{"compound": "HfTiO₄", "space_group": "I4₁/amd, #141", "method": "r2SCAN0", "calculated smallest direct gap [eV]": 6.420}
{"compound": "InGa₂P₂As", "space_group": "P3m1, #156", "system": "P = 6 GPa", "method": "GW (G0W0 from PBE)", "calculated smallest direct gap [eV]": 1.040}